Computed values

When a neutral O interstitial in double perovskite Cs2NaSbCl6 [Fm-3m] (30-atom cell) is calculated with DSH, the computed widest band gap in the vicinity of the Fermi level is 5.306 eV and the computed energy gap between occupied and unoccupied states is 5.306 eV.

We ran r2SCAN meta-GGA on the (110) surface of Rb2ReBr6 [Fm-3m] (11.1 Å film) (remark: not the ground state) and found that its surface energy is 0.11 J m-2.

We ran rev-vdW-DF2 on monoclinic Sn₂Pb₂TeSe₃ [Cm, monoclinic] and found that its formation energy from the elements is -0.43 eV/atom.

We ran PET-MAD-S 1.6 (machine-learned potential) on the (110) facet of tetragonal Zn₃Cu₂Ta [P4/mmm, tetragonal] (thickness t = 4.0 Å) and found that its surface energy is 1.68 J m-2.

We ran r2SCAN meta-GGA on the point defect Ti_{W} in tetragonal WO₃ [P4/nmm, tetragonal] (site fraction 1/8) and found that its unit cell dimension a is 5.325 Å, its c-axis lattice parameter is 3.935 Å, its average nearest-neighbor distance at the 5-coordinate dopant site is 1.903 Å and its relative change in mean atomic volume is 0.060 %.

We ran WC on a neutral S interstitial in Li2CoGeS4 [Pc] (32-atom cell) and found that its net spin magnetic moment per cell is 10 μB and its max. atomic spin moment m_s is 2.132 μB.

When the (100) facet of tetragonal AlInMg [P4/nmm, tetragonal] (thickness t = 10.8 Å) is calculated with DFT-LDA, the density of states N(E) averaged over approximately E_F ± 0.2 eV is 0.530 states/eV per atom.

We ran SevenNet-0 (machine-learned potential) on the point defect Zn_{La}× (site 1 of 2) in orthorhombic ZnLa₃O₆ [Cmc2₁, orthorhombic] (40-atom host supercell, chemical potentials taken from the elemental phases) and found that its formation energy E_f is 8.43 eV.

When the (11-20) surface of TiCo2Al2 [R3m] (4.1 Å film) is calculated with EAM (force field) (remark: doubtful: the cells may differ in a second way, such as a distortion that only some of them made, so their differences needn't come from the stated change), the surface energy is 1.56 J m-2.

When triclinic NiMo₄W [P1̄, triclinic] is calculated with HISS, the cell volume per atom is 14.7 A^3/atom.

When a (100) film of Hf3Si (about 11 Å thick, with Ti for the outermost Hf) is calculated with HSE06 hybrid DFT, the density of states N(E) averaged over approximately E_F ± 0.2 eV is 0.478 states/eV per atom, the spin polarisation near the Fermi level is 1.89 % and the max. atomic spin moment m_s is 1.302 μB.

We ran DFT (PBEsol) on the (010) facet of monoclinic SrSbS₂I [P2₁/m, monoclinic] (thickness t = 7.9 Å) and found that its average nearest-neighbor distance is 2.661 Å, its distance between the top and bottom atomic planes of the slab is 5.542 Å and its shortest interatomic distance d_min is 2.391 Å.

We ran DFT (PBEsol) on the point defect V_{P}× (site 3 of 8) in monoclinic Al₃Ga₅P₈ [Pm, monoclinic] (supercell of 32 atoms) (remark: doubtful) and found that its net spin magnetic moment per cell is 0.333 μB and its max. atomic spin moment m_s is 0.035 μB.

We ran r2SCAN meta-GGA on the (010) facet of orthorhombic Ag₅IrSc₆ [Cmmm, orthorhombic] (thickness t = 14.3 Å) and found that its vacuum work function is 3.70 eV.

When the (100) facet of tetragonal AlZn₂Mg₂ [P4/mbm, tetragonal] (thickness t = 9.9 Å) is calculated with DFT-LDA, the vacuum work function is 3.80 eV.

When the point defect Lu_{Sr} (site 3 of 3) in triclinic SrSiO₃ [P1̄, triclinic] (site fraction 1/6) is calculated with DFT (PBEsol), the substitution energy E_sub is 1.77 eV.

When orthorhombic Al₅Co₄Ir [Cmmm, orthorhombic] is calculated with OFR2, the computed bandgap is 0.00 eV.

When Ca2Ga2O5 [Ima2] is calculated with r2SCAN meta-GGA, the unit cell dimension a is 14.58 Å, the unit cell dimension b is 5.571 Å and the c-axis lattice parameter is 5.351 Å.

When a two-dimensional crystal of orthorhombic Hf₂SSe₃ [Pmn2₁, orthorhombic] (layer count 2) is calculated with mTASK, the directionally averaged hole effective mass (harmonic mean) is 0.235 mₑ.

When the (11-20) surface of Cd3ZnS2Te2 [P3m1] (10.7 Å film) is calculated with HSE06 hybrid DFT, the computed bandgap is 2.14 eV.

When the (100) facet of tetragonal Hf₄MgN₅ [I4/m, tetragonal] (thickness t = 10.6 Å) is calculated with HSE06 hybrid DFT (remark: doubtful: it includes the strain energy of another functional's geometry), the surface energy is 2.26 J m-2.

When a neutral Ti vacancy (site 2 of 3) in Ti3Ta4SiC4 [P3m1] (48-atom cell) is calculated with r2SCAN+SOC, the density of states N(E) averaged over approximately E_F ± 0.4 eV is 0.450 states/eV per atom.

We ran SG4 on the (10-10) surface of Nb2IrCo3 [P63/mmc] (4.1 Å film) and found that its density of states N(E) averaged over approximately E_F ± 0.2 eV is 1.518 states/eV per atom.

When the point defect Ag_{Pb} in tetragonal CrPbCs₂Cl₆ [I4/m, tetragonal] (site fraction 1/4) is calculated with HSE06 hybrid DFT (remark: doubtful: the run may have ended in a false, metastable or unconverged electronic or spin state), the density of states N(E) averaged over approximately E_F ± 0.4 eV is 0.090 states/eV per atom.